formula & symmetry & case & functional & remark & result \\
\hline
rhodium & #225 & r2SCAN structure & LAK & - & Fermi velocity averaged over the Fermi surface 6.99 ×10⁵ m/s \\
gas-phase reaction e + Bi(NH2)2 → NH2⁺ + Bi(NH2) + 2e & - & - & r²SCAN-D4//ωB97X-D3(BJ) & not checked against measurements & thermodynamic energy threshold E_thr at 0 K 12.94 eV \\
acetylacetone (enol) adsorbed on bare Co(0001) & - & coverage 1.19 per nm², intact & vdW-DF2 & - & shortest interfacial C-Co bond, adsorbate C to substrate Co 2.10 angstrom \\
silicon-I & - & Re_i center, charge 0, spin 1/2, about D2 symmetry, nucleus: Si with 4 Si at 2.32 to 2.39 Å and 1 Re at 2.45 Å, 2.45 Å from the atom with the most spin, mean of 4 alike & hybrid DFT (HSE06) & sensitive to the k-mesh & Voronoi spin population of the atom 0.082 electrons; l = 0 projected spin population in the atom's PAW sphere 0.002 electrons; p-orbital spin population in the atom's PAW sphere 0.028 electrons; atomic d spin population ρd (PAW sphere) 0.001 electrons \\
θ-CuAl2 (101)[010] symmetric tilt grain boundary with Ru replacing Al & - & 4.34 solute atoms per nm² & PBEsol + Landauer transport & the same calculation in r2SCAN missed its lab check on pure metals' clean boundaries; a lower structure of the clean boundary exists; may not be converged & increase in resistance-area product over the clean boundary 0.624 fΩ m²; specific resistance 1.26 fΩ m²; mean electron reflectance 56.0 %; areal Landauer conductance 0.4443 ×10¹⁵ S/m² \\
amorphous InGaZnO4 (cooled at 3 K/ps) & - & O atom (bonded to 1 In, 1 Ga and 2 Zn; 3.17 Å from the defect) at interstitial H (charge -1; as a hydroxyl; nearest metals In at 2.5 Å, Zn at 2.6 Å, In at 2.6 Å, Ga at 2.8 Å and Zn at 2.8 Å) & LAK on r²SCAN geometries & such values missed their lab check; a learned potential made the glass; it may ionize in a larger cell; metals trap two of the electrons, and in HSE06 such forms are almost never as stable as charge +1 & NQCC C_Q for ¹⁷O 2.29 MHz \\
two-atom system of uncharged Tc and Ba in free space & - & lowest electronic state found, head-on collision, by centre-of-mass energy & scalar-relativistic ωB97M-V & not checked against measurements & apsis of the collision at 1000 eV 0.715 angstrom; apsis of the collision at 3000 eV 0.516 angstrom \\
gaseous Mo(CO)4(OH2)⁺ & - & doublet, cation of: aquatetracarbonylmolybdenum & ωB97X-D3(BJ) & - & net Hirshfeld charge on the Mo atom 0.48 e; minimum Hirshfeld charge on a single CO ligand 0.04 e; highest q_Hirshfeld among the carbonyl ligands 0.07 e; Hirshfeld charge on the aqua ligand 0.30 e; Mo Hirshfeld spin population 0.70; minimum Hirshfeld spin population on a single CO ligand 0.00 \\
the reaction MoF6* → MoF5* + F* on Mo(110) precovered with 23.2 B per nm² & - & 1.12 nm² cell & RPBE//rev-vdW-DF2 & only an estimate, as no saddle converged; the clean surface's value is doubtful & change in apparent activation energy relative to the clean surface, both measured from the gas phase 0.96 eV \\
ruthenium & #194 & isolated 2.99 nm thick (0001) slab, 14 atomic layers, with 7.9 O atoms/nm² adsorbed in an ordered layer on the top face & RPBE on rescaled r²SCAN geometries & a slightly lower magnetic state may exist & density of states at the Fermi energy per conductor atom 0.981 states/(eV atom) \\
the aqueous equilibrium [Fe(C6H4O2)(H2O)4]⁺ ⇌ [Fe(C6H4O2)(OH)(H2O)3] + H⁺ & - & ligand, in any protonation state: catecholate & ωB97M-V/SMD//B3LYP-D4 with 12 explicit outer waters & this method missed its lab check; the method's mean absolute error on like measurements is 1.6 log units; a ligand is largely a radical, so the oxidation state is only formal & pKa (25 °C) 5.7; standard molar Gibbs energy of reaction at 25 °C 32.7 kJ/mol \\
reaction MoO2Br2(g) + 5/2 Si2H6(g) → MoSi2(s) + SiBr2(g) + 2 SiO(g) + 15/2 H2(g) & - & - & RPBE//rev-vdW-DF2 & this method missed its lab check, putting depositions too far uphill & reaction energy from total electronic energies 1.76 eV; thermodynamic driving force as ΔG of reaction at 200 °C, each gas at 1 bar -2.39 eV; thermodynamic driving force as ΔG of reaction at 300 °C, each gas at 1 bar -3.17 eV; thermodynamic driving force as ΔG of reaction at 400 °C, each gas at 1 bar -3.96 eV \\
gaseous SiF(OSiH3) & - & name: fluoro(siloxo)silicon & binary-encounter-Bethe (BEB) theory on Hartree-Fock orbitals with an ωB97M-V threshold & not checked against measurements & total cross section for ionization by electron impact at 100 eV 8.48 Å²; total cross section for ionization by electron impact at 200 eV 6.89 Å²; total cross section for ionization by electron impact at 500 eV 4.13 Å²; total cross section for ionization by electron impact at 1000 eV 2.53 Å² \\
gas-phase reaction AlMeCl2(CO) → AlMeCl2 + CO & - & - & ωB97M-V//PBE0-D3(BJ) & this method missed its lab check & BDE_298 34.4 kJ/mol; reaction free energy at 298 K and 1 bar -5 kJ/mol; reaction free energy at 500 K and 1 bar -33 kJ/mol; reaction free energy at 700 K and 1 bar -61 kJ/mol \\
first intermediate in the aqueous cleavage of the Si-Ge bond of Si(GeH3)2(OH)-GeH3 (a cluster model of SiGe) by water & - & 3 further explicit waters, in pure water, associative path; at this point: adduct & ωB97M-V/SMD//B3LYP-D4 & - & Wiberg bond order (WBO) of the silicon–germanium bond to the leaving group 0.67; net atomic charge of the silicon centre from intrinsic atomic orbitals 0.88 e; net atomic charge of the leaving Ge from IAO population analysis -0.06 e \\
gas-phase dissociative ionization e⁻ + InMe(NH2) → In(NH2) + CH3⁺ + 2 e⁻ & - & - & PBE0-D3(BJ)//ωB97X-D3(BJ) & not checked against measurements & thermodynamic energy threshold E_thr at 0 K 10.81 eV \\
a-SiOC (9 at.% C, H-free, Si42C10O64 supercell) & - & one NH3 molecule, at one cell's bottleneck, in a ring of 9 Si and 9 O atoms, centred 2.39 Å from the nearest atom of the undisturbed glass, closest contact H to O 2.17 Å & transition-state theory on r²SCAN+rVV10 & not checked against measurements; the glass is a bond-switching model; may hold only below about 10^-3 Pa; for the intact gas, which may also react with the glass; uncertain by an order of magnitude or more; a real film may be far more permeable & log10(P in mol/m/s/Pa) for the given cell, dilute-gas regime, 25 °C -16.5 \\
V_O at the 180° (100) DW in polar o-phase Hf0.5Zr0.5O2 (Pca2_1) & - & with the tetragonal pattern reversed and the polar layers in register, cations ordered in planes that alternate along c, charge +2, defect at (0.25, 0.25, 0.25) of the non-polar parent's cell, 4-fold O site, one defect per 51 Å² of wall & r²SCAN+rVV10 & not checked against measurements; uncorrected for its images' field, which can attract the wall & absolute energy difference between the two domains 0.061 eV \\
elementary step *SiClN(C(CH3)(NCH(CH3)2))(CH(CH3)2) → *iPr-amd + *SiCl on CoSi2(110) (Co/Si-terminated) & - & iPr-amd: N,N'-diisopropylacetamidinate & rev-vdW-DF2 & this method missed its lab check; no saddle, as the path falls straight to the products & ΔE_max of the proposed path vs. adsorbed reactant 0.23 eV \\
dinickel silicide & #62 & 0.2 at.% excess Si & PBEsol + transition-state theory with r²SCAN vibrations & the same calculation in r2SCAN missed its lab check on diffusion in compounds; a lower path may exist & Ea of Si net-transport diffusivity (not tracer) at 300 °C, ∥ c 1.35 eV; log10 D_Si (cm²/s) at 100 °C, ∥ c, net transport, not tracer -24.2; log10 D_Si (cm²/s) at 300 °C, ∥ c, net transport, not tracer -17.5; log10 D_Si (cm²/s) at 400 °C, ∥ c, net transport, not tracer -15.8 \\
an adatom of N on free-standing monolayer 1T-HfS2 & - & - & r²SCAN+rVV10 + spin-orbit coupling & the same atoms are lower as another defect; such values missed their lab check & (+1/0) charge transition level above the VBM 0.21 eV; (+1/0) charge transition level below the CBM 1.36 eV; (+1/0) charge transition level relative to the vacuum level -6.44 eV; (0/-1) charge transition level above the VBM 1.15 eV; (0/-1) charge transition level below the CBM 0.41 eV; (0/-1) charge transition level relative to the vacuum level -5.49 eV \\
(100) surface of Si0.5Ge0.5 in the 2×1 reconstruction with one H at each end of every dimer & - & etch step (*Si)2SiF2 + HF(g) → (*Si)SiF3 + *SiH (HF breaking the Si-Si back bond; once the site has reacted with 1 HF), at the Si that starts bonded to F at 1.60, F at 1.61, Si at 2.34 and Si at 2.35 Å, whose 2.35 Å bond breaks, 1.22 nm² cell & r²SCAN+rVV10 & one random arrangement of the alloy & vibrational zero-point correction to ΔE‡ with respect to the pre-reaction adsorption complex -0.13 eV; ZPE(TS) − ZPE(separated reactants) -0.07 eV; vibrational zero-point correction to ΔE_ads of the unreacted molecule 0.06 eV; ZPE(product) − ZPE(separated reactants) 0.03 eV \\
clean Cu(111) surface & - & reaction Hf(NMe2)4 → C8H23HfN4* + H* (by C-H scission; Hf(NMe2)4 = tetrakis(dimethylamido)hafnium) at a full inhibitor layer of ethanol (bound by EtOH → C2H5O* + ½ H2; 4.7 per nm²), less one molecule per cell,, 1.48 nm² cell, gas at 10 Pa & transition-state theory on r²SCAN+rVV10 & not checked against measurements; from a constrained structure, not a true saddle; the inhibitors move aside, over an unknown barrier; with estimated vibrations & log10 of the pre-exponential factor for the reaction from the adsorbed state in s⁻¹ at 250 °C 13.1; log10 of the rate constant from the adsorbed state in s⁻¹ at 250 °C 0.2 \\
wurtzite aluminum nitride & #186 & H_i–V_Al center, charge 0, Cs symmetry, atom: the defect's H, with 1 N as neighbours & DFT (r2SCAN) & the ground state's spin is unsure & Einstein wavenumber ν̃_E in the stiffest direction with the remaining atoms held fixed 3238 cm⁻¹; Einstein wavenumber along the intermediate principal axis (all other atoms fixed) 920 cm⁻¹; lowest principal Einstein frequency of the atom with the rest of the lattice held fixed 917 cm⁻¹ \\